First-principles data

compound, space group, functional, Sc–Te nearest-neighbor distance [angstrom], Np–Te nearest-neighbor distance [angstrom], Rb–Te nearest-neighbor distance [angstrom]
Rb2Sc2NpTe6, C2/m, r²SCAN+rVV10, 2.94, 3.04, 3.60